DFT results

MgNi3Sn3 (R-3)
functional: r²SCAN
electrons per atom (filled shells, Ni 3d): 9.0
band centre from the Fermi level (filled shells, Ni 3d): -1.90 eV
electrons per atom (filled shells, Sn 5s): 1.5
band centre from the Fermi level (filled shells, Sn 5s): -7.93 eV
electrons per atom (filled shells, Sn 5p): 2.9
band centre from the Fermi level (filled shells, Sn 5p): -3.59 eV

CuInBi (F$\bar{4}$3m, no. 216)
functional: r²SCAN
mean Bader charge (Cu): -0.20 e
mean Bader charge (In): 0.30 e
mean Bader charge (Bi): -0.11 e

NaTl$_2$PbBr$_5$ (Cmc2$_1$, no. 36)
functional: r2SCAN+rVV10
nearest neighbours (Na–Br): 2.74 Å
nearest neighbours (Pb–Br): 2.95 Å
nearest neighbours (Tl–Br): 3.22 Å

NiZn$_6$ (Cmcm, no. 63)
functional: r²SCAN
unscreened plasma energy of free electrons: 5.83 eV
least unscreened plasma energy over polarisations: 4.45 eV
lowest plasmon: 12.87 eV
plasmonic quality −ε1/ε2 at 633 nm: 0.27
sunlight absorbed by an opaque piece: 31 %
daylight through a 10 nm film: 16 %

SrRh6Sn6 (Immm)
functional: r²SCAN
remark: metallic, and in good metals electrons carry most of the heat
bulk over shear modulus: 1.85
longitudinal sound speed: 5.02 km/s
transverse sound speed: 2.81 km/s
mean sound speed: 3.13 km/s
Debye temperature: 351 K
minimum lattice thermal conductivity: 0.84 W/(m K)

RuIr$_5$ (Cmmm, no. 65)
functional: r²SCAN
mean Bader charge (Ru): 0.38 e
mean Bader charge (Ir): -0.08 e

Sr$_3$NiGa$_{10}$ (Pmmm, no. 47)
functional: r²SCAN
electrons per atom (filled shells, Ni 3d): 8.9
band centre from the Fermi level (filled shells, Ni 3d): -1.86 eV
electrons per atom (filled shells, Ga 4s): 1.1
band centre from the Fermi level (filled shells, Ga 4s): -6.53 eV
electrons per atom (filled shells, Ga 4p): 2.4
band centre from the Fermi level (filled shells, Ga 4p): -2.83 eV

magnesium dititanate (MgTi$_2$O$_5$) (P2$_1$, no. 4)
functional: r²SCAN
elastic constant (C44): 92.9 GPa
elastic constant (C55): 62.9 GPa
elastic constant (C66): 82.5 GPa
elastic constant (C15): -8.1 GPa
elastic constant (C25): 9.3 GPa
elastic constant (C35): 18.0 GPa

Ca2ThNpN4 (P2/m)
functional: r²SCAN
volume: 16.1 Å³ per atom

ScZrCd$_6$ (P$\bar{6}$m2, no. 187)
functional: r²SCAN
volume: 21.0 Å³ per atom

BaRhZn$_2$ (Cmcm, no. 63)
functional: r²SCAN
unscreened plasma energy of free electrons: 4.06 eV
least unscreened plasma energy over polarisations: 2.60 eV
lowest plasmon: 9.93 eV
plasmonic quality −ε1/ε2 at 633 nm: 0.26
sunlight absorbed by an opaque piece: 42 %
daylight through a 10 nm film: 33 %

Sm2O3 (C2/m)
functional: r²SCAN
elastic constant (C46): 5.8 GPa

RbNd$_2$CuSeS$_3$ (Cmcm, no. 63)
functional: HSE06
remark: 4f levels left out
calculated least direct gap: 1.69 eV

Mn$_3$VS$_6$ (R3, no. 146)
functional: HSE06
calculated band gap: 0.00 eV

Hf$_3$Ir$_2$AuAl$_3$ (P$\bar{6}$2m, no. 189)
functional: r²SCAN
states at the Fermi level per eV per atom of its element (Hf 5d): 0.17
states at the Fermi level per eV per atom of its element (Ir 5d): 0.25
states at the Fermi level per eV per atom of its element (Au 5d): 0.026
states at the Fermi level per eV per atom of its element (Al 3p): 0.088

Na$_2$LiBr$_3$ (C2/m, no. 12)
functional: r2SCAN+rVV10
hole mass (at 7° from the normal to the bc plane): 2.1 m_e
hole mass (along b): 2.2 m_e
hole mass (at 7° from c): 2.2 m_e

TiCoCuGa (F$\bar{4}$3m, no. 216)
functional: r²SCAN
absorption of a small sphere in water (400 to 700 nm): 13 μm²/μm³
absorption of a small sphere in water (700 to 1350 nm): 5.3 μm²/μm³

C$_{10}$H$_{10}$BrO$_5$P (P$\bar{1}$, no. 2)
functional: r2SCAN+rVV10 shifted to the HSE06 gap
calculated onset above band gap: 0.05 eV
onset of direct absorption at 10 per μm: 3.55 eV
direct absorption at 589 nm: 0.00 per μm
efficiency of an ideal solar cell 0.5 μm thick by direct absorption: 1.8 %

Hf$_2$ON$_2$ (P1, no. 1)
functional: r2SCAN shifted to the HSE06 gap
onset of direct absorption at 1 per μm: 3.81 eV
calculated onset above band gap: 0.53 eV
onset of direct absorption at 10 per μm: 4.28 eV
direct absorption at 589 nm: 0.00 per μm
efficiency of an ideal solar cell 0.5 μm thick by direct absorption: 0.6 %

Y$_2$CuGe$_3$ (Fmmm, no. 69)
functional: r²SCAN
interband ε2 (0.5 eV): 38
interband ε2 (0.75 eV): 17
interband ε2 (1 eV): 13
interband ε2 (1.25 eV): 19
interband ε2 (1.5 eV): 26
interband ε2 (2 eV): 28

PuTe (Pm-3m)
functional: r2SCAN+rVV10
nearest neighbours (Pu–Te): 3.30 Å

Li3Pt2In3 (R3m)
functional: r²SCAN
volume: 16.8 Å³ per atom

Hf4In2BN (P-3m1)
functional: r²SCAN
elastic constant (C11): 250 GPa
elastic constant (C12): 77.3 GPa
elastic constant (C13): 66.6 GPa
elastic constant (C33): 245 GPa
elastic constant (C44): 85.9 GPa
elastic constant (C14): 0.9 GPa

Y4ScS7 (Cm)
functional: r²SCAN
interband ε2 (3 eV): 0.59
interband ε2 (5 eV): 7.9